Calculated properties

ZrTiO4 (Pmn21), (100) surface, 7.8 Å film; SevenNet-l3i5 (machine-learned potential); E_surf 0.41 J/m^2
hafnium(IV) telluride (Fd-3m), (0 0 1) face, 8.4 Å thick film; r²SCAN; E_surf 0.40 J/m^2
InGaBAs3 (P3m1), (11-20) face, 5.9 Å thick film; PBE; E_surf 0.32 J/m^2
NiPt (R-3m), (10-10) face, 6.2 Å thick film; MEAM (force field); E_surf 1.87 J/m^2
TiTaCN (R3m), (11-20) face, 4.6 Å thick film; PBE (remark: doubtful: it includes the strain energy of another functional's geometry); E_surf 3.16 J/m^2
HfZrSi4 (Pmma), (100) surface, 7.3 Å film; PBE; E_surf 1.50 J/m^2
NbW (Cmmm), (0 1 0) face, 6.8 Å thick film; PBE; E_surf 2.76 J/m^2
LiAsSe2 (C2/m), (1 1 0) face, 10.8 Å thick film; r²SCAN (remark: doubtful: the cells may differ in a second way, such as a distortion that only some of them made, so their differences needn't come from the stated change); E_surf 0.10 J/m^2
AlZr (P-6m2), (11-20) surface, 9.2 Å film; optB86b-vdW (remark: doubtful: it includes the strain energy of another functional's geometry); E_surf 1.48 J/m^2
Al5P3As2 (Imm2), (1 0 0) face, 7.9 Å thick film; PBEsol; E_surf 0.91 J/m^2
Zr2Ni2In (P4/mbm), (1 0 0) face, 7.2 Å thick film; PBE; E_surf 1.85 J/m^2
CuSn4 (Ccce), (110) surface, 11.1 Å film; PBEsol; E_surf 0.57 J/m^2
CaBe2Ge2 (P4/nmm), (100) surface, 7.9 Å film; LDA; E_surf 1.14 J/m^2
Li3AlGa2O6 (C2/m), (100) surface, 4.2 Å film; PBE+D3(BJ) (remark: doubtful: it includes the strain energy of another functional's geometry); E_surf 2.61 J/m^2
VMoNi4 (C2/m), (110) surface, 9.8 Å film; PET-OMat-S (machine-learned potential); E_surf 2.85 J/m^2
KSbS2 (C2/c), (001) surface, 8.9 Å film; PBEsol; E_surf 0.23 J/m^2